First-principles data

1. KNaHgSe2 in P2/c: r²SCAN+rVV10 hole mass (at 11° from the normal to the bc plane) 1.1 m_e, hole mass (along b) 1.4 m_e, hole mass (at 11° from c) 1.8 m_e
2. Ag5F in Cmmm, orthorhombic: r2SCAN nearest neighbours (Ag–F) 2.40 Å, nearest neighbours (Ag–Ag) 2.84 Å
3. C10H22MgN4O16P4 in P-1: r²SCAN+SOC r2SCAN gap with the coupling 4.69 eV
4. PbCdGeO5 in C2/c, monoclinic: r²SCAN shifted to the HSE06 gap refractive index at 589 nm (at 16° from a) 2.12, refractive index at 589 nm (along b) 2.14, refractive index at 589 nm (at 39° from c) 2.15